Simulation summary

maslovite (BiPtTe) | r2SCAN+rVV10 | volume: 25 Å³ per atom
Ba6Ga3O (Cmc21) | r2SCAN | magnetic moment: 0.1 μB per atom
orthorhombic ScGa (Cmcm, orthorhombic) | r2SCAN, for the best-conducting or the mean polarisation (remark: above a zero of ε1 at 1.08 eV that is too damped to count) | energy of the lowest plasmon for the best-conducting or the mean polarisation: 14.09 eV
hexagonal ScCo6Ge6 (P6/mmm, hexagonal) | r2SCAN+DMFT at 600 K with a fixed double counting (remark: with mostly assumed scattering) | paramagnet's electronic thermal conductivity at 600 K by DMFT: 22.3 W/(m K)
orthorhombic PbHo3Te2 (Immm, orthorhombic) | Meep, on r2SCAN+rVV10 | wire grid's extinction ratio at 365 nm: 21.5 dB | wire grid's transmittance at 365 nm: 67 %
orthorhombic NaBaSi (Cmcm, orthorhombic) | r2SCAN+rVV10 | bulk modulus: 20 GPa
tetragonal Zr4CuGe (I422, tetragonal) | phonons alone in r2SCAN, at 300 K | mean free path of electrons at 300 K in r2SCAN: 1.7 nm
Y4Zr3O12 (P1), temperature: 300 | r2SCAN | lattice thermal conductivity in its best direction at 300 K by the Boltzmann equation in r2SCAN: 4.34 W/(m K) | mean lattice thermal conductivity with one isotope of each element at 300 K by the Boltzmann equation in r2SCAN: 3.58 W/(m K) | share of the heat-carrying phonons' scattering that is by four-phonon collisions at 300 K by the Boltzmann equation in r2SCAN: 7.9 % | free path beyond which half of the heat is carried at 300 K by the Boltzmann equation in r2SCAN: 37.3 nm | lattice thermal conductivity along a at 300 K by the Boltzmann equation in r2SCAN: 3.23 W/(m K) | lattice thermal conductivity along b at 300 K by the Boltzmann equation in r2SCAN: 4.33 W/(m K)
Mn2Pt5Ga (Pbam) | r2SCAN (remark: the magnetic order is undecided) | magnetic moment: 0.0 μB per atom
SnV6O12 (R-3) | r2SCAN | formation energy: -2.5 eV per atom
monoclinic CdSnAsP(111) surface (Cc, monoclinic) | r2SCAN | surface energy: 0.7 J/m²
trigonal NiTiTeO6 (P312, trigonal) | r2SCAN+U | formation energy: -1.9 eV per atom
Ho2Cu4As5 (I4/mmm) | r2SCAN+rVV10 | formation energy: -0.7 eV per atom
Mg4VO5 (I4/m) | HSE06 | calculated band gap: 3.2 eV
hexagonal molybdenum dinitride(10-12) surface (P-6m2, hexagonal) | r2SCAN (remark: may be polar) | surface energy: 2.5 J/m²
hexagonal Y6MnTe2 (P-62m, hexagonal) | r2SCAN, with independent particles | film's extinction coefficient k at 248 nm: 1.93 | film's refractive index n at 248 nm: 1.91
Ni9O10 (P-1) | r2SCAN+U | magnetic moment: 0.0 μB per atom
CuInTe2 (I-42d), (102) surface | r2SCAN+rVV10 | surface energy: 0.5 J/m²
rhombohedral gadolinium gallium borate (R32, rhombohedral) | HSE06, on the structure from r2SCAN, of the electrons alone, at long wavelengths | birefringence: 0.080 | refractive index: 1.802
tetragonal Ni4(PO4)3 (I-42d, tetragonal), temperature: 100, grain: 60 | r2SCAN+U (remark: without scattering by electrons or spins; metallic, and in good metals electrons carry most of the heat; the lattice part leaves out scattering by electrons, so may be too high) | lattice thermal conductivity in its best direction at 100 K by the Boltzmann equation in r2SCAN+U: 35.11 W/(m K) | mean lattice thermal conductivity with one isotope of each element at 100 K by the Boltzmann equation in r2SCAN+U: 32.02 W/(m K) | lattice thermal conductivity along a at 100 K by the Boltzmann equation in r2SCAN+U: 35.11 W/(m K) | lattice thermal conductivity along b at 100 K by the Boltzmann equation in r2SCAN+U: 35.11 W/(m K) | lattice thermal conductivity along c at 100 K by the Boltzmann equation in r2SCAN+U: 22.60 W/(m K)
triclinic Al2(C8H22N2)(PO4)2F2 (P-1, triclinic) | r2SCAN+D4 | formation energy: -1.1 eV per atom
orthorhombic Hf2ZrGaC(150) surface (Cmcm, orthorhombic) | r2SCAN | work function: 3.6 eV
LaPtGe (I41md) | anisotropic Eliashberg theory in r2SCAN | superconducting temperature by anisotropic Eliashberg theory in r2SCAN: 6.6 K; vs lab value: superconducting temperature = 3.4 K
orthorhombic RbErZnSe3 (Cmcm, orthorhombic) | Boltzmann equation in the hybrid HSE06 | share of the lattice thermal conductivity that is tunnelling between modes at 300 K by the Boltzmann equation in HSE06: 8.56 % | ratio of the best direction's lattice thermal conductivity to the worst's at 300 K by the Boltzmann equation in HSE06: 5.27 | lattice thermal conductivity in its worst direction at 300 K by the Boltzmann equation in HSE06: 0.37 W/(m K) | mean width of the phonons, as a share of their frequency, at 300 K by the Boltzmann equation in HSE06: 3.18 % | mean lattice thermal conductivity in HSE06 at 300 K: 1.11 W/(m K)
hexagonal Zr2SnN(10-12) surface (P6_3/mmc, hexagonal) | PBEsol | surface energy: 1.7 J/m²
monoclinic MgZn3O4 (Cm, monoclinic) | Boltzmann equation in r2SCAN | share of the lattice thermal conductivity that is tunnelling between modes at 300 K by the Boltzmann equation in r2SCAN: 0.63 % | ratio of the best direction's lattice thermal conductivity to the worst's at 300 K by the Boltzmann equation in r2SCAN: 1.22 | lattice thermal conductivity in its worst direction at 300 K by the Boltzmann equation in r2SCAN: 26.27 W/(m K) | mean width of the phonons, as a share of their frequency, at 300 K by the Boltzmann equation in r2SCAN: 0.92 % | mean lattice thermal conductivity at 300 K by the Boltzmann equation in r2SCAN: 28.26 W/(m K) | mean lattice thermal conductivity in r2SCAN at 300 K in grains of 20 nm: 7.1 W/(m K)
orthorhombic ScCoGa3 (Pnma, orthorhombic) | r2SCAN | density: 6.55 g/cm³ | energy above competing phases: 49 meV/atom | cohesive energy: 3.90 eV/atom | states at Fermi level: 0.41 per eV per atom
Y2MgGa2 (P4/mbm), (301) surface | r2SCAN | surface energy: 1.3 J/m²
tetragonal Li2ZnSiTe4 (I-42m, tetragonal) | r2SCAN | lattice thermal conductivity along a at 300 K by the Boltzmann equation in r2SCAN: 6.95 W/(m K) | lattice thermal conductivity along b at 300 K by the Boltzmann equation in r2SCAN: 6.95 W/(m K) | lattice thermal conductivity along c at 300 K by the Boltzmann equation in r2SCAN: 3.26 W/(m K) | free path beyond which half of the heat is carried at 300 K by the Boltzmann equation in r2SCAN: 56.0 nm | mean lattice thermal conductivity with one isotope of each element at 300 K by the Boltzmann equation in r2SCAN: 5.94 W/(m K) | share of the heat-carrying phonons' scattering that is by four-phonon collisions at 300 K by the Boltzmann equation in r2SCAN: 15.6 %
orthorhombic Ta3O7F (Cmmm, orthorhombic) | HSE06 | calculated least direct gap: 4.43 eV
orthorhombic CaAuGa(201) surface (Pnma, orthorhombic) | PBEsol | work function: 3.4 eV
Sc5Rh4Si6 (Immm) | r2SCAN+rVV10 | density: 5.49 g/cm³ | energy above competing phases: 10 meV/atom | cohesive energy: 5.96 eV/atom | states at Fermi level: 0.44 per eV per atom